Computed values

Calculations on triclinic ordered Zr0.5Ti0.5Si2 in #2 with OFR2 (remark: doubtful: it includes the strain energy of another functional's geometry) yield a formation enthalpy of -0.6 eV per atom.

With SevenNet-0 (machine-learned potential), we obtain for monoclinic ordered Sn0.5Si0.3Ge0.2 in #8 a formation enthalpy of 0.1 eV per atom.

Calculations on monoclinic ordered Al2S2Te0.5Se0.5 in #8 with PBEsol+D3 (remark: doubtful: it includes the strain energy of another functional's geometry) yield a formation enthalpy of -0.9 eV per atom.

Calculations on Sc2IrCrO8 in Cmmm with DFT-LDA (remark: doubtful: it includes the strain energy of another functional's geometry) yield a formation enthalpy of -2.5 eV per atom.

Calculations on Zr3Rh2PdIn3 in P-62m with SevenNet-l3i5 (machine-learned potential) yield a formation enthalpy of -0.6 eV per atom.

With r2SCAN meta-GGA, we obtain for tetragonal ordered TaW0.5Mo0.5 in #123 a formation enthalpy of -0.1 eV per atom.

Calculations on tetragonal AuTaHf2 in #123 with PET-MAD-S 1.6 (machine-learned potential) (remark: doubtful: it relaxed to a cell whose proportions differ from the given one's by over 8%) yield a formation enthalpy of -0.3 eV per atom.

Calculations on tetragonal Cu2La in #141 with r2SCAN meta-GGA yield a formation enthalpy of -0.2 eV per atom.

With PET-MAD-S 1.6 (machine-learned potential), we obtain for monoclinic ordered NbMo0.5W0.5Se4 in #6 (remark: doubtful: it includes the strain energy of another functional's geometry) a formation enthalpy of -0.8 eV per atom.

Calculations on tetragonal ordered ZrIn0.5Al0.5 in #123 with r2SCAN meta-GGA yield a formation enthalpy of -0.5 eV per atom.

Calculations on Ni4Cu3Al in I4/mmm with GGA-PBEsol yield a formation enthalpy of -0.2 eV per atom.

Calculations on rhombohedral ZnYAsO in #166 with GGA-PBEsol yield a formation enthalpy of -1.8 eV per atom.

Calculations on orthorhombic CuY2Te in #63 with PET-OMat-S (machine-learned potential) yield a formation enthalpy of -0.8 eV per atom.

With r2SCAN+SOC, we obtain for cubic CuAu in #221 a formation enthalpy of -0.1 eV per atom. Experimentally, CuAu (CuAu I, P4/mmm) has a formation enthalpy of -0.0929 eV/atom (298 K).

With DFT-LDA, we obtain for monoclinic Zn6AuAgIr in #8 (remark: doubtful: it includes the strain energy of another functional's geometry) a formation enthalpy of -0.2 eV per atom.

Calculations on tetragonal CuZrGe in #139 with PET-OMAD-S (machine-learned potential) yield a formation enthalpy of -0.7 eV per atom.